Calculated properties

HSE06 on r²SCAN geometries run on amorphous InGaO_x (In/Ga = 3/1), O atom (neighbours In at 2.04 Å (which has 4 O), In at 2.07 Å (5 O), In at 2.07 Å (5 O); 2.55 Å from the defect) at an O vacancy holding one H (charge +1; as H on metal; the missing O was bonded to 2 In and 1 Ga; nearest metals Ga at 1.8 Å, In at 2.6 Å, In at 2.6 Å, Ga at 2.9 Å and In at 3.6 Å) (remark: such values missed their lab check; a learned potential made the glass) finished: ¹⁷O quadrupole coupling constant (C_Q) = 7.08 MHz, quadrupolar asymmetry parameter η_Q = 0.41
r²SCAN-D4/SMD//B3LYP-D4 with no outer waters run on the aqueous equilibrium [Pb(H2O)6]²⁺ + CH2N5⁻ ⇌ [Pb(CH2N5)(H2O)4]⁺ + 2 H2O, ligand, in any protonation state: 5-aminotetrazolate (remark: the same calculation in ωB97M-V/SMD missed its lab check; the method's mean absolute error on like measurements is 8.8 log units) finished: lg K for complex formation at 25 °C = 6.3